tetragonal Cs2NbCl4I2 (I4/mmm) | r2SCAN meta-GGA | lattice constant a 7.871 Å | lattice constant c 10.43 Å | density 3.878 g/cm³ | mean distance to the nearest neighbour 2.820 Å
monoclinic Nb3Ni2Si3Ge (Cm) | HSE06 hybrid DFT | volume 14 Å³ per atom
orthorhombic InGa4P2As3 (Imm2), ε = -3% along [010], all other strain components zero | HSE06 hybrid DFT | calculated smallest direct gap 1.664 eV | energy relative to the unstrained cell 10.62 meV/atom | uniaxial stress, positive in tension -4.715 GPa
MgSnSi2O6 (R-3) | r²SCAN+rVV10 | energy of formation -2.6 eV per atom